Calculated properties

hydroxyl-terminated alpha-Al2O3 (0001) (15.3 bridging OH per nm²) at a HCl coverage of 0.7 per nm² (1.37 nm² supercell) was studied in RPBE//r²SCAN+rVV10, where its change in vacuum level on surface modification, aligned to the potential in the slab interior equals 1.08 eV. Within RPBE//r²SCAN+rVV10, initially bare bixbyite In2O3(111), after replacing 3.4 O per nm² by S (1.78 nm² supercell) is found to have a change in vacuum level on surface modification, aligned to the potential in the slab interior of 0.60 eV. Within HSE06//r²SCAN+rVV10, rearranged bare monoclinic HfO2(001) after adsorption of 8.5 HF/nm² (1.05 nm² supercell) (remark: a rebuilt layer, which a real surface needn't reach) is found to have a change in vacuum level on surface modification, aligned to the potential in the slab interior of -0.45 eV. Within rev-vdW-DF2//r²SCAN+rVV10, GaAs(110) + 3.0 Cl/nm² (adsorbed on the bare surface) (1.35 nm² supercell) (remark: a rebuilt layer, which a real surface needn't reach; r2SCAN+rVV10 missed its lab check on level shifts) is found to have a change in vacuum level on surface modification, aligned to the potential in the slab interior of 0.60 eV.